Si adatom on the Si-terminated (110) surface of CrB-type YSi, bulk-terminated, minimum-surface-energy termination
functional: DFT (PBEsol)
remark: not checked against measurements; uses lower magnetic states in which it wasn't relaxed; this ideal face wouldn't be stable in equilibrium
effective energy of formation at 300 °C with respect to the bulk stoichiometric crystal: 0.33 eV

β-Si<sub>3</sub>N<sub>4</sub>(0001) slab capped with 6.0 NH<sub>2</sub>/nm² and 6.0 NH/nm², etch step (*N)2TiF2 + H2O(g) → (*N)TiF2(OH) + *NH (H2O breaking the Ti-N back bond; once the site has reacted with 1 HF; Ti in place of the reacting Si atom; the site also has a dative bond to *NH2), periodic slab with a lateral area of 1.50 nm²
functional: transition-state theory on rev-vdW-DF2//r2SCAN+rVV10
remark: r2SCAN+rVV10 missed its lab check on barriers
base-10 logarithm of the reaction rate in s⁻¹ per unoccupied site, starting from the gaseous reactant at 1 Torr and 25 °C: 1.2
base-10 logarithm of the reaction rate in s⁻¹ per unoccupied site, starting from the gaseous reactant at 1 Torr and 250 °C: 1.3
base-10 logarithm of the reaction rate in s⁻¹ per unoccupied site, starting from the gaseous reactant at 1 Torr and 600 °C: 1.5
log₁₀[k(25 °C)/s⁻¹] for reaction from the adsorbed complex: 3.6
log₁₀[k(250 °C)/s⁻¹] for reaction from the adsorbed complex: 6.8
log₁₀[k(600 °C)/s⁻¹] for reaction from the adsorbed complex: 8.5

vitreous GeS<sub>2</sub>, reaction Ge-S + HF → Ge-F + H-S of one molecule with one Ge-S bond, local geometry of one site selected for a low transition state: Ge–S 2.35 Å, Ge–S–Ge 83°, 2 S nearest neighbours at the attacked Ge, 2 Ge at the leaving S
functional: r2SCAN+rVV10
remark: this method missed its lab check on reaction energies; a learned potential made the glass; the attacked bond doesn't fully break
E(product) − E(empty glass) − E(free molecule): -0.54 eV

quartz (SiO<sub>2</sub>) [P3<sub>2</sub>21, No. 154], P<sub>Si</sub>-H<sub>i</sub>, charge 0, C1 symmetry, atom: the defect's P, with 1 H and 4 O as neighbours
functional: DFT (r2SCAN)
maximum eigenvalue of the atom's 3×3 on-site Hessian block (all other atoms frozen): 51.8 eV/Å²
intermediate principal value of the onsite force-constant tensor Φ<sub>ii</sub> (all other atoms clamped): 49.9 eV/Å²
on-site force constant along the softest direction (all other atoms fixed): 48.0 eV/Å²

W [Pm-3n], O trapped at a vacancy, the lowest of the inequivalent W sites, vacancies in equilibrium, under 1 bar each of H2O and H2, if no compound forms
functional: RPBE on rescaled r2SCAN geometries
remark: not checked against measurements
log₁₀ solubility of O (O/host atomic ratio) at 100 °C: -57.3
log₁₀ solubility of O (O/host atomic ratio) at 400 °C: -32.4
log₁₀ solubility of O (O/host atomic ratio) at 800 °C: -20.7

the gas-phase dissociative ionization e⁻ + SnMe2(OH) → SnMe2 + OH⁺ + 2 e⁻
functional: PBE0-D3(BJ)//ωB97X-D3(BJ)
remark: not checked against measurements
thermochemical threshold E<sub>th</sub>(0 K): 15.76 eV

AbA CaC AbA CaC AbA-stacked 5-layer MoS<sub>2</sub>, stacking listed bottom to top, anions in uppercase
functional: r2SCAN+rVV10
remark: not checked against measurements
Γ-point valence band edge referenced to the upper vacuum level: -5.541 eV
layer 1 contribution to the VBM (layers counted from the bottom): 5 %
layer 2 contribution to the VBM (layers counted from the bottom): 24 %
layer 3 contribution to the VBM (layers counted from the bottom): 40 %
layer 4 contribution to the VBM (layers counted from the bottom): 24 %
layer 5 contribution to the VBM (layers counted from the bottom): 5 %

gaseous Hf(NMe2)3(SH)
functional: PBE0-D3(BJ)
R(Hf-N), central atom-ligand: 2.016 Å
R(Hf-S), central atom-ligand: 2.485 Å
q<sub>IAO</sub> of the central Hf: 1.27 e
Bader partial charge on the Hf centre: 2.38 e

pair of neutral Si and K atoms in vacuum, lowest-energy state found, μ > 0 for K(δ+) polarity
functional: scalar-relativistic r2SCAN
dipole at 0.15 Å internuclear separation: -1.24 D
dipole at 0.2 Å internuclear separation: -2.55 D
dipole at 0.25 Å internuclear separation: -3.09 D
dipole at 0.3 Å internuclear separation: -3.47 D
dipole at 0.35 Å internuclear separation: 1.83 D
dipole at 0.4 Å internuclear separation: 1.26 D

pristine Cu(111), reaction [C4H10N]* + HfCp(NMe2)3 → NMe2* + [C4H10N]Hf(C5H5)(NMe2)2 (HfCp(NMe2)3 = (cyclopentadienyl)tris(dimethylamido)hafnium) at a full inhibitor layer of butylamine (bound by BuNH2 → C4H10N* + ½ H2; 6.1 per nm²), less one molecule per cell,, lateral cell area: 1.48 nm²
functional: rev-vdW-DF2//r2SCAN+rVV10
remark: not checked against measurements; a higher saddle may lie on the way; an inhibitor lifts off the surface, over an unknown barrier; from a constrained structure, not a true saddle; includes a rearrangement of the surface; the top may be a constrained point on the way into the layer
energy of the transition state with respect to the separated reactants: 2.31 eV
energy barrier with respect to the adsorbed state: 2.80 eV

one Sb dopant at a first-layer Ta lattice site of the Ta(110) slab
functional: RPBE on rescaled rev-vdW-DF2 geometries
remark: the same calculation in rev-vdW-DF2 missed its lab check on pure metals
ΔE<sub>sub</sub> (Sb from SbH<sub>3</sub>(g) − 3/2 H<sub>2</sub>(g), Ta to Ta(s)): -2.70 eV
ΔE<sub>seg</sub> (this site minus the equivalent site at 4.6 Å depth): -1.57 eV

amorphous In-Ga-Zn oxide (In:Ga:Zn = 3:1:2), O atom (bonded to 1 In, 1 Ga and 1 Zn; 3.53 Å from the defect) at an O vacancy (charge +2; the missing O was bonded to 2 In and 1 Ga; nearest metals In at 2.2 Å, In at 2.5 Å, Ga at 3.0 Å, Ga at 3.1 Å and In at 3.3 Å)
functional: DFT (r2SCAN)
remark: such values missed their lab check; a learned potential made the glass; includes a lasting rearrangement of the glass
C_Q (e²qQ/h) of ¹⁷O: 4.42 MHz
electric field gradient asymmetry parameter: 0.43

RhAl [Pm-3m, No. 221], freestanding 0.63-nm-thick (110)-oriented thin film, slab of 3 atomic layers, ordered F adlayer (8 atoms/nm²) on the top surface, 300 K, transport along [001]
functional: DFT (r2SCAN)
remark: not checked against measurements
width-normalised Sharvin conductance G<sub>Sh</sub>/W: 5.17 G₀/nm
ballistic conductance normalised to cross-sectional area: 0.634 ×10¹⁵ S/m²
ballistic conductance per unit area relative to bulk: 1.35
σ/σ<sub>bulk</sub> in the constant relaxation time approximation with τ = τ<sub>bulk</sub>: 1.12
ballistic conductance normalised by that of the bare film for the same transport direction: 0.763

Si–N bond cleavage by aqueous HF<sub>2</sub>⁻ in the silicon nitride cluster model Si(NH<sub>2</sub>)F<sub>2</sub>-N(SiH<sub>3</sub>)<sub>2</sub>, 1 M etchant, 3 more waters treated explicitly, associative channel
functional: ωB97M-V/SMD//B3LYP-D4
remark: this method missed its lab check
electronic energy change from the isolated reactants to the product complex: -180.5 kJ/mol

bare Mo(110), C atom (in C2H4; bonded to 2 H and C, and to 3 Mo of the surface) of the adsorbed product of the step Et* → CH2=CH2* + H* (earlier: Et is adsorbed alone), coverage 0.89 per nm²
functional: PBEsol ΔSCF on r2SCAN+rVV10 geometries
remark: the product may have lower forms
C 1s binding energy (referenced to the Fermi level, calibrated to one measured line): 284.50 eV

gas-phase oxidative-addition pathway from RhH(CO)<sub>3</sub> + H<sub>2</sub> to RhH<sub>3</sub>(CO)<sub>3</sub>
functional: CCSD(T)//ωB97X-D3(BJ)
remark: the same calculation in ωB97M-V missed its lab check on activation energies; a lower saddle may exist; its basis overbinds saddles with such heavy atoms, so the barrier is probably too low
H(TS) − ΣH(isolated starting reactants) at 298 K for step 1 of 2 on the singlet path: 1.0 kJ/mol